With DFT (LDA), we obtain for a sheet of bismuth trisulfide (+1.5% uniaxial strain along a shortest lattice vector) an EA of 5.57 eV.

Calculations on vacancy-ordered double perovskite rubidium hexachlorostannate(IV) (space group Fm-3m) with DFT-PBEsol yield a me* of 0.48 mₑ.

Calculations on LaMnSi2 (space group Cmcm) (+1.2% biaxial strain in the (100) plane) with LAK yield a calculated VBM–CBM gap of 0.00 eV.

Calculations on InAg3O2 (space group Cmme) (at 2 GPa) with DFT-PBEsol yield an average volume per atom of 17.0 A^3/atom.

Calculations on monoclinic MgCd2Zn2HgO6 (space group Cm) with DFT-r2SCAN yield a calculated VBM–CBM gap of 0.42 eV.

Calculations on tetragonal Ba4Zr3HfO12 (space group P4/mmm) with DFT-PBEsol yield an average volume per atom of 14.6 A^3/atom.

With DFT-PBEsol, we obtain for rhombohedral ScGaO3 (space group R3c) (at 7.5 GPa) an average volume per atom of 10.3 A^3/atom.

Calculations on rhombohedral InGa4AsSb4 (space group R3m) (+2% biaxial strain in the (0001) plane) with vdW-DF-C09 yield a density of electronic states g(E) within roughly 0.2 eV on either side of the Fermi level of 0.051 states/eV per atom.

Calculations on GaS (space group R-3m) with DFT-PBE (remark: doubtful: it includes the strain energy of another functional's geometry) yield a ΔE relative to P63/mmc of 4.61 meV atom⁻¹.

Calculations on orthorhombic TaNb3C2N2 (space group Pmm2) with DFT-PBEsol (remark: doubtful: the k-mesh, or the interpolation on it, may be too coarse) yield a density of electronic states g(E) within roughly 0.2 eV on either side of the Fermi level of 0.454 states/eV per atom.

Calculations on CoNi2Si6 (space group P-3m1) (+1.5% biaxial strain in the (0001) plane) with DFT (LDA) yield a density of electronic states g(E) within roughly 0.2 eV on either side of the Fermi level of 0.211 states/eV per atom.

With SevenNet-l3i5 (machine-learned potential), we obtain for Ti3Nb3Al2C4 (space group P-3m1) (-1.5% biaxial strain in the (10-10) plane) a strain energy of 6.114 meV atom⁻¹ and an avg. in-plane stress (+ = tension) of -4.976 GPa.